First-principles data

Within DFT-r2SCAN, CaPd (Cmcm) is found to have a magnetic moment per atom of 0.0 μB/atom.
zinc arsenate (P2₁/c) was studied in DFT-HSE06, where its magnetic moment per atom equals 0.0 μB/atom.
Within DFT-r2SCAN, ThAsTe (P4/nmm) is found to have a magnetic moment per atom of 0.0 μB/atom.
CrOF (Pmmn) was studied in r2SCAN+rVV10, where its magnetic moment per atom equals 0.0 μB/atom.
Within DFT-HSE06, Cu₂GaBS₄ (I4̄) is found to have a magnetic moment per atom of 0.0 μB/atom.
Sr₂Ir₂Zn (Immm) was studied in DFT-r2SCAN (remark: the magnetic order is undecided), where its magnetic moment per atom equals 0.1 μB/atom.
Within DFT-r2SCAN, InGeO₃ (C2/m) is found to have a magnetic moment per atom of 0.0 μB/atom.
Sc5Se5S (C2/m) was studied in DFT-r2SCAN, where its magnetic moment per atom equals 0.0 μB/atom.
Within DFT-r2SCAN, Nd₂BiO₂ (I4/mmm) (remark: 4f moments left out) is found to have a magnetic moment per atom of 0.0 μB/atom.
Hf5N2 (C2/c) was studied in DFT-r2SCAN, where its magnetic moment per atom equals 0.0 μB/atom.
Within DFT-r2SCAN, NiPdSn₂ (P2₁/m) is found to have a magnetic moment per atom of 0.0 μB/atom.
AgMgF₃ (Pnma) was studied in r2SCAN+rVV10, where its magnetic moment per atom equals 0.0 μB/atom.
Within DFT-r2SCAN, Ca3Al3SbSi2O14 (P321) is found to have a magnetic moment per atom of 0.0 μB/atom.
Within r2SCAN+rVV10, Sr₃(SH)₄S (C2) is found to have a magnetic moment per atom of 0.0 μB/atom.
PtTe2 (P-3m1) was studied in DFT-r2SCAN, where its magnetic moment per atom equals 0.0 μB/atom.
Within DFT-r2SCAN, Pd3Sn4 (C2/m) is found to have a magnetic moment per atom of 0.0 μB/atom.
ThPd₄ (Imma) was studied in DFT-r2SCAN, where its magnetic moment per atom equals 0.0 μB/atom.
Within DFT-r2SCAN, Ag2HgGeSeS3 (Cm) is found to have a magnetic moment per atom of 0.0 μB/atom.
Ag₂CdSnSeS₃ (Cm) was studied in DFT-r2SCAN, where its magnetic moment per atom equals 0.0 μB/atom.
Li3Mn2(P2O7)2 (P1) was studied in DFT-r2SCAN, where its magnetic moment per atom equals 0.4 μB/atom.
Within DFT-r2SCAN, Hf4AlC3 (P63/mmc) is found to have a magnetic moment per atom of 0.0 μB/atom.
Within r2SCAN+rVV10, Pd₇Se₂ (P2₁/c) is found to have a magnetic moment per atom of 0.0 μB/atom.
Within HSE06+D3, anti-PbCl2-type cesium selenide is found to have a magnetic moment per atom of 0.0 μB/atom.
Within DFT-r2SCAN, Cr2TiSe4 (C2/m) is found to have a magnetic moment per atom of 1.1 μB/atom.